Simulation summary

With ωB97X-D3(BJ), we obtain for the gas-phase conversion of Sn(CH3)3(OH) to Sn(CH3)2(OH)2 via protonolysis by H2O with release of CH4 a reacting Sn-C bond length in reactant 1 of 2.13 Å, a Mayer bond order of the reacting Sn-C bond in the first reactant of 1.02, a Hirshfeld stockholder charge of the first reactant's tin atom of 0.59 e, a second reactant's reacting H–O bond length of 0.96 Å and a Mayer bond order of the reacting H-O bond in the second reactant of 1.00.